Simulation summary

When a surface Mo atom (bonded to 10 Mo, and to C of the adsorbate; level with the adsorbate-free surface's top heavy atom; one of 3 alike) beside reacted AlMe2(OiPr) (split into C4H10AlO (on Mo) and CH3 (on Mo)) on clean Mo(110) (coverage = 0.89/nm2) is calculated with PBEsol ΔSCF on r2SCAN+rVV10 geometries (remark: its lab check passed, but had no case like this; other products may be lower), the Mo 3d5/2 core-level binding energy (CLBE, Fermi-level reference, aligned to one measured peak) is 227.74 eV and the Mo 3d5/2 CLS relative to the substrate component is -0.16 eV.